formula  space group  case  theory  result  experiment
AgAlMg2Te4  I-42m  -  r2SCAN meta-GGA  density 4.45 g/cm3; energy relative to the most stable decomposition products 5 meV atom⁻¹; cohesion energy 3.11 eV per atom  -
AgCa2Zn  P4/mmm  -  r2SCAN+rVV10  density 4.34 g/cm3; energy relative to the most stable decomposition products 34 meV atom⁻¹; cohesion energy 2.55 eV per atom; electronic density of states at the Fermi level N(EF) 0.67 per eV per atom  -
Ca8Nb7O32Sb  P1  -  r2SCAN meta-GGA  density 3.93 g/cm3; energy relative to the most stable decomposition products 76 meV atom⁻¹; cohesion energy 6.00 eV per atom  -
B6La3Ru8  Fmmm  -  DFT (PBEsol)  density 9.19 g/cm3; energy relative to the most stable decomposition products 4 meV atom⁻¹; electronic density of states at the Fermi level N(EF) 0.75 per eV per atom  -
Zr3Al4C6  R-3m  -  r2SCAN meta-GGA  density 4.76 g/cm3; energy relative to the most stable decomposition products 33 meV atom⁻¹; cohesion energy 6.52 eV per atom; electronic density of states at the Fermi level N(EF) 0.15 per eV per atom  -
AlC3La3  Pnma  -  r2SCAN+D4  density 6.20 g/cm3; energy relative to the most stable decomposition products 171 meV atom⁻¹; electronic density of states at the Fermi level N(EF) 0.08 per eV per atom  -
In15RhS8Se16  P1  -  r2SCAN+rVV10  density 4.36 g/cm3; energy relative to the most stable decomposition products 136 meV atom⁻¹; cohesion energy 3.40 eV per atom  -
CdGa4As4Se  R3m  -  r2SCAN+rVV10  density 5.44 g/cm3; energy relative to the most stable decomposition products 23 meV atom⁻¹; cohesion energy 3.31 eV per atom  -
Cs2ZnSnTe4  I-42m  -  r2SCAN meta-GGA  density 5.09 g/cm3; energy relative to the most stable decomposition products 10 meV atom⁻¹; cohesion energy 2.70 eV per atom  -
Ag2GaAlTe4  I-4  -  r2SCAN meta-GGA  density 5.56 g/cm3; energy relative to the most stable decomposition products 1 meV atom⁻¹; cohesion energy 3.04 eV per atom  -
Pr2RuIrSi2  P-4m2  -  r2SCAN meta-GGA  density 8.39 g/cm3; energy relative to the most stable decomposition products -2 meV atom⁻¹; electronic density of states at the Fermi level N(EF) 0.43 per eV per atom  -
Ba4Sn11IrO16  P1  -  r2SCAN meta-GGA  density 6.14 g/cm3; energy relative to the most stable decomposition products 185 meV atom⁻¹; cohesion energy 4.75 eV per atom  -
CsCl-type LaZn  Pm-3m  -  r2SCAN+rVV10  density 6.52 g/cm3; energy relative to the most stable decomposition products -8 meV atom⁻¹; cohesion energy 3.27 eV per atom; electronic density of states at the Fermi level N(EF) 0.96 per eV per atom  -
Th(HF)(HNO3)15(XeF2)14(NO3)XeF3  Cm  -  r2SCAN+D4  density 3.42 g/cm3; energy relative to the most stable decomposition products 155 meV atom⁻¹  -
Bi9In6K11  P-1  -  r2SCAN+rVV10  density 5.31 g/cm3; energy relative to the most stable decomposition products -23 meV atom⁻¹; cohesion energy 2.36 eV per atom  -
CaCl6Tl4  R-3c  -  r2SCAN+rVV10  density 5.42 g/cm3; energy relative to the most stable decomposition products 23 meV atom⁻¹; cohesion energy 3.41 eV per atom  -
Sr3Te4  C2/m  -  r2SCAN+rVV10  density 4.78 g/cm3; cohesion energy 3.88 eV per atom  -
Ba3Ti3O6(BO3)2  P-62m  -  r2SCAN meta-GGA  density 4.99 g/cm3; energy relative to the most stable decomposition products 14 meV atom⁻¹; cohesion energy 6.55 eV per atom  -
Br2La2Sb  R-3m  -  r2SCAN+rVV10  density 5.34 g/cm3; energy relative to the most stable decomposition products 12 meV atom⁻¹; cohesion energy 4.71 eV per atom; electronic density of states at the Fermi level N(EF) 0.37 per eV per atom  -
Cd3O4Sr  Cmmm  -  r2SCAN+rVV10  density 7.36 g/cm3; energy relative to the most stable decomposition products 21 meV atom⁻¹; cohesion energy 3.87 eV per atom  -
TeSe  P1  -  r2SCAN+rVV10  density 5.69 g/cm3; energy relative to the most stable decomposition products 2 meV atom⁻¹; cohesion energy 2.62 eV per atom  -
HfPt2Zn  Pmmn  -  r2SCAN meta-GGA  density 16.49 g/cm3; energy relative to the most stable decomposition products -44 meV atom⁻¹; cohesion energy 5.79 eV per atom; electronic density of states at the Fermi level N(EF) 0.30 per eV per atom  -
Ni2Si  Pnma  -  r2SCAN meta-GGA  density 7.57 g/cm3; energy relative to the most stable decomposition products -43 meV atom⁻¹; cohesion energy 5.17 eV per atom; electronic density of states at the Fermi level N(EF) 0.47 per eV per atom  density 7.23 g/cm³ (orthorhombic)
U2CoGe2  C2/m  -  r2SCAN meta-GGA  density 11.66 g/cm3; energy relative to the most stable decomposition products 37 meV atom⁻¹; cohesion energy 5.04 eV per atom; electronic density of states at the Fermi level N(EF) 0.82 per eV per atom  -
Co2La3Sn7  Cmmm  -  DFT (PBEsol)  density 7.93 g/cm3; energy relative to the most stable decomposition products -29 meV atom⁻¹; electronic density of states at the Fermi level N(EF) 0.66 per eV per atom  -
CoCu3P12Si8  P1  -  r2SCAN meta-GGA  density 3.29 g/cm3; energy relative to the most stable decomposition products 34 meV atom⁻¹; cohesion energy 4.19 eV per atom  -
NbO  Fm-3m  no spin  r2SCAN meta-GGA  density 8.20 g/cm3; cohesion energy 6.02 eV per atom; electronic density of states at the Fermi level N(EF) 0.683 per eV per atom  NbO (Pm-3m): density 7.3 g/cm³ (X-ray), cohesive energy 7.3 eV per atom (heat of atomization of crystalline solid)
K4CdAs2  R-3m  -  r2SCAN meta-GGA  density 2.58 g/cm3; energy relative to the most stable decomposition products -49 meV atom⁻¹; cohesion energy 2.01 eV per atom  -
AlGe2Rh2  P-3m1  -  r2SCAN meta-GGA  density 8.07 g/cm3; energy relative to the most stable decomposition products 133 meV atom⁻¹; cohesion energy 4.99 eV per atom; electronic density of states at the Fermi level N(EF) 0.20 per eV per atom  -
SSb3Te2  P-3m1  -  r2SCAN+rVV10  density 5.96 g/cm3; energy relative to the most stable decomposition products 10 meV atom⁻¹; cohesion energy 2.90 eV per atom; electronic density of states at the Fermi level N(EF) 0.00 per eV per atom  -
Cd3O4Zn  Pmn21  -  r2SCAN meta-GGA  density 6.45 g/cm3; energy relative to the most stable decomposition products 62 meV atom⁻¹; cohesion energy 3.30 eV per atom  -
rock-salt SnSe  Fm-3m  -  r2SCAN+rVV10  density 6.13 g/cm3; cohesion energy 3.52 eV per atom; electronic density of states at the Fermi level N(EF) 0.013 per eV per atom  SnSe (Pnma): density 6.179 g/cm³ (273 K), cohesive energy 619 kJ/mol (heats of formation)